Calculated properties

A two-dimensional crystal of SnSc$_2$Se$_4$ was studied in HSE, where its calculated E$_g$ equals 0.81 eV.
Mg$_4$Ta$_2$Se$_9$ [P-3c1] was studied in GGA-PBE (remark: doubtful: it includes the strain energy of another functional's geometry), where its formation energy equals -0.90 eV atom⁻¹.